{"compound": "SbNbO4", "space_group": "Cmc2_1, #36", "system": "+1.6% biaxial strain in the (001) plane, other dimensions held", "method": "PET-MAD-S 1.6+D3(BJ) (machine-learned potential)", "E_strained − E_unstrained [meV/atom]": 5.539, "mean in-plane stress (negative in compression) [GPa]": 3.905}